a-Si₂₅Mg₇.₄B₄.₉Al₃.₇O₃₆.₆N₂₂.₄ / r²SCAN+rVV10 (remark: a learned potential made the glass) / average bond distance 1.753 Å / energy of formation -2.173 eV/atom
melt-quenched amorphous (SiO<sub>2</sub>)<sub>0.573</sub>(SrO)<sub>0.303</sub>(B<sub>2</sub>O<sub>3</sub>)<sub>0.124</sub> / r²SCAN+rVV10 (remark: a learned potential made the glass) / average bond distance 1.969 Å / energy of formation -2.996 eV/atom
melt-quenched amorphous (B<sub>2</sub>O<sub>3</sub>)<sub>0.328</sub>(SiO<sub>2</sub>)<sub>0.507</sub>(Na<sub>2</sub>O)<sub>0.164</sub> / r²SCAN+rVV10 (remark: a learned potential made the glass) / average bond distance 1.774 Å / energy of formation -2.653 eV/atom
melt-quenched amorphous Si<sub>0.57</sub>Mg<sub>0.37</sub>B<sub>0.06</sub>O<sub>0.58</sub>N<sub>0.68</sub> / r²SCAN+rVV10 (remark: a learned potential made the glass) / average bond distance 1.850 Å / energy of formation -1.913 eV/atom
melt-quenched amorphous (SiO<sub>2</sub>)<sub>0.615</sub>(MgO)<sub>0.344</sub>(B<sub>2</sub>O<sub>3</sub>)<sub>0.042</sub> / r²SCAN+rVV10 (remark: a learned potential made the glass) / average bond distance 1.764 Å / energy of formation -2.926 eV/atom
melt-quenched amorphous (SiO<sub>2</sub>)<sub>0.663</sub>(MgO)<sub>0.301</sub>(B<sub>2</sub>O<sub>3</sub>)<sub>0.036</sub> / r²SCAN+rVV10 (remark: a learned potential made the glass) / average bond distance 1.750 Å / energy of formation -2.933 eV/atom
melt-quenched amorphous (SiO<sub>2</sub>)<sub>0.512</sub>(B<sub>2</sub>O<sub>3</sub>)<sub>0.144</sub>(CaO)<sub>0.237</sub>(Al<sub>2</sub>O<sub>3</sub>)<sub>0.106</sub> / r²SCAN+rVV10 (remark: a learned potential made the glass) / average bond distance 1.824 Å / energy of formation -2.993 eV/atom
melt-quenched amorphous (B<sub>2</sub>O<sub>3</sub>)<sub>0.325</sub>(SrO)<sub>0.358</sub>(SiO<sub>2</sub>)<sub>0.318</sub> / r²SCAN+rVV10 (remark: a learned potential made the glass) / average bond distance 1.982 Å / energy of formation -2.881 eV/atom